Computed values

r2SCAN+rVV10 run on TiSeBr (P21/m) finished: maximum on-site magnetic moment = 0.72 μB, net magnetization = 0.00 T, spin polarization ratio at the Fermi energy (absolute value) = 0.0 %, energy of the lowest non-ferromagnetic order relative to the ferromagnetic state = -25 meV per magnetic atom